## TiIr (No. 51)
rVV10 results
reflectance at 589 nm: 57.15 %
refractive index at 589 nm: 4.024
refractive index at 193 nm: 0.966
extinction coefficient at 193 nm: 2.418

## Sr4Sb2S (I4/mmm)
HSE06 hybrid DFT results
mean electron mass: 0.30 m_e

## Ba3SrMg4 (No. 123)
SevenNet-l3i5 (machine-learned potential) results
remark: without LO-TO splitting
top optical phonon: 140 cm-1

## Ag7In (Fmmm)
HSE06 hybrid DFT results
volume: 18.2 Å³/atom

## Hf2SnSSe5 (P3m1), -2% biaxial strain in the (0001) plane
r2SCAN0 results
calculated band gap: 1.75 eV

## Ag2MgS2 (No. 14)
PET-OMAD-S (machine-learned potential) results
lowest optical phonon at the zone centre (negative if imaginary): -31.36 cm⁻¹

## Zr2Ir2Al3Ga (No. 8), (010)-plane biaxial strain: +3%
mBEEF results
density of states within about 0.2 eV of the Fermi level: 0.419 states/eV per atom

## SiSn (F-43m), +0.75% biaxial strain in the (111) plane
GFN1-xTB (tight binding) results
remark: without LO-TO splitting
top optical phonon: 357 cm-1